First-principles data

Task: estimate the r²SCAN ΔSCF on r²SCAN+rVV10 geometries result for a C atom (bonded to 3 H and N; one of 2 alike) of intact adsorbed SiMe3(NMe2) on pristine InP(110) (coverage 0.68 per nm²) (remark: not checked against measurements).
Answer: C 1s CLS (reference: C bonded to 3 H and 1 N in gaseous TMSDMA) -0.60 eV, initial-state component of the C 1s chemical shift with respect to C with one N and 3 H neighbours in N,N-dimethyltrimethylsilylamine vapour 1.20 eV and core-hole screening contribution to the C 1s BE shift with respect to C bonded to 3 H and one N in the free Me3SiNMe2 molecule -1.80 eV

Task: estimate the RPBE ΔSCF on r²SCAN+rVV10 geometries result for a C atom (bonded to H and 2 C; one of 4 alike) of intact adsorbed benzotriazole on Ir(111), with a quarter layer of O in fcc hollows (2×2) (coverage 0.98 per nm²) (remark: not checked against measurements; a charge-transfer final state, so the main line may lie higher).
Answer: core-level C 1s binding-energy shift (relative to C bonded to H and 2 C in gaseous benzotriazole, a mean over 4 such atoms, after adding the adsorbate-free surface's work function) -0.66 eV

Task: estimate the PBEsol ΔSCF on r²SCAN+rVV10 geometries result for a C atom (in a molecule with no bond to the surface; bonded to 2 H, N and C; one of 2 alike) of intact adsorbed trimethyl(pyrrolidino)silane on Ru(0001) slab with H adatoms in threefold fcc sites at full monolayer coverage (coverage 0.99 per nm²) (remark: not checked against measurements; the hole is probably overscreened in this small cell).
Answer: core-level C 1s binding-energy shift (relative to C bonded to 2 H, N and C in gaseous SiMe3(NC4H8), after adding the adsorbate-free surface's work function) -1.02 eV

Q: What does RPBE ΔSCF on r²SCAN+rVV10 geometries give for a C atom (bonded to 3 H and N; one of 8 alike) of intact adsorbed Zr(NMe2)4 on bare Rh(111) (coverage 1.01 per nm²) (remark: not checked against measurements)?
A: The core-level C 1s binding-energy shift (relative to C bonded to 3 H and N in gaseous Zr(NMe2)4, a mean over 8 such atoms, after adding the adsorbate-free surface's work function) is -0.52 eV.

Task: estimate the r²SCAN ΔSCF on r²SCAN+rVV10 geometries result for a C atom (in C6H14N; bonded to H, N and 2 C; one of 2 alike) of the adsorbed product of the step SiH3(NiPr2) → SiH3* + NiPr2* on bare AlN(10-10) (coverage 1.08 per nm²) (remark: not checked against measurements; the product may have lower forms).
Answer: core-level C 1s binding-energy shift (relative to C bonded to H, N and 2 C in gaseous SiH3(NiPr2)) -0.73 eV, initial-state part of the C 1s shift (relative to C bonded to H, N and 2 C in gaseous SiH3(NiPr2)) 0.62 eV and final-state (screening) part of the C 1s shift (relative to C bonded to H, N and 2 C in gaseous SiH3(NiPr2)) -1.35 eV

Task: estimate the HSE06 ΔSCF on r²SCAN+rVV10 geometries result for a C atom (in C13H17HfO; bonded to H, 2 C and Hf; C-C 1.41 to 1.42 Å, C-Hf 2.55 Å; one of 4 alike) of the adsorbed product of the step O-H* + Hf(MeCp)2Me(OMe) → O-Hf(MeCp)2(OMe)* + CH4 on hydroxylated α-Al2O3(0001) surface with 15.3 bridging OH groups per nm² (coverage 0.73 per nm²) (remark: not checked against measurements; the product may have lower forms).
Answer: core-level C 1s binding-energy shift (relative to C bonded to H, 2 C and Hf in gaseous Hf(MeCp)2Me(OMe), a mean over 4 such atoms) -1.63 eV

Q: What does r²SCAN ΔSCF on r²SCAN+rVV10 geometries give for a C atom (bonded to 3 H and C; one of 4 alike) of intact adsorbed Hf(OEt)4 on SiO2 (amorphous, 4.1 surface OH per nm²) (coverage 0.34 per nm²) (remark: not checked against measurements; one small patch, and a learned potential made the glass; the surface is metastable, as it has a lower form; at best metastable, as a reacted form is lower)?
A: The core-level C 1s binding-energy shift (relative to C bonded to 3 H and C in gaseous Hf(OEt)4) is -0.36 eV, the initial-state part of the C 1s shift (relative to C bonded to 3 H and C in gaseous Hf(OEt)4) is 0.31 eV and the final-state (screening) part of the C 1s shift (relative to C bonded to 3 H and C in gaseous Hf(OEt)4) is -0.67 eV.

Q: What does HSE06 ΔSCF give for a C atom (bonded to 4 Si at 1.90 to 2.03 Å; 1.2 Å from the defect's centre; 0.5 Å into the 4H-SiC from the interface at the C face (000-1) of 4H-SiC) at an O vacancy (charge 0; 0.7 Å into the amorphous SiO2 from the interface at the C face (000-1) of 4H-SiC) in a stack of SiO2 on 4H-SiC(0001) and (000-1) (remark: atoms' shifts narrowly missed their lab check; one small model of the interface)?
A: The ΔBE(C 1s) vs. the interior average of defect-free 4H-SiC is 0.66 eV.